{"formula": "SrAlGeF", "sg": "P4/nmm", "case": "at 600 K", "xc": "DFT (r2SCAN)", "median speed (heat carriers along the worst direction) [km/s]": 1.9, "median lifetime (heat carriers along the worst direction) [ps]": 12}
{"formula": "InAl3Te4", "sg": "P63mc", "case": "at 600 K", "xc": "r2SCAN+rVV10", "median speed (heat carriers along the best direction) [km/s]": 1.4, "median lifetime (heat carriers along the best direction) [ps]": 15}
{"formula": "alpha-GdB3O6", "case": "at 300 K", "xc": "DFT (r2SCAN)", "median speed (heat carriers along the best direction) [km/s]": 2.9, "median lifetime (heat carriers along the best direction) [ps]": 1.2}
{"formula": "CaGeWO6", "sg": "P-31c", "case": "at 300 K", "xc": "DFT (r2SCAN)", "median speed (heat carriers along the best direction) [km/s]": 2.4, "median lifetime (heat carriers along the best direction) [ps]": 8.7}
{"formula": "Cu2O3", "sg": "Fdd2", "case": "at 600 K", "xc": "DFT (r2SCAN)", "median speed (heat carriers along the best direction) [km/s]": 2.5, "median lifetime (heat carriers along the best direction) [ps]": 8.2}
{"formula": "VO(OH)2", "sg": "C2/c", "case": "at 300 K", "xc": "r2SCAN+U+rVV10", "median speed (heat carriers along the best direction) [km/s]": 3.7, "median lifetime (heat carriers along the best direction) [ps]": 11}
{"formula": "BaRuIrO6", "sg": "P312", "case": "at 300 K", "xc": "DFT (r2SCAN)", "median speed (heat carriers along the worst direction) [km/s]": 1.4, "median lifetime (heat carriers along the worst direction) [ps]": 12}
{"formula": "BaSm2S4", "sg": "Pnma", "case": "at 300 K", "xc": "r2SCAN+rVV10", "median speed (heat carriers along the worst direction) [km/s]": 1.4, "median lifetime (heat carriers along the worst direction) [ps]": 19}
{"formula": "MnSeS", "sg": "R3m", "case": "at 300 K", "xc": "r2SCAN+rVV10", "median speed (heat carriers along the best direction) [km/s]": 2.4, "median lifetime (heat carriers along the best direction) [ps]": 21}
{"formula": "V2C", "sg": "P-3m1", "case": "at 600 K", "xc": "DFT (r2SCAN)", "median speed (heat carriers along the best direction) [km/s]": 3.1, "median lifetime (heat carriers along the best direction) [ps]": 12}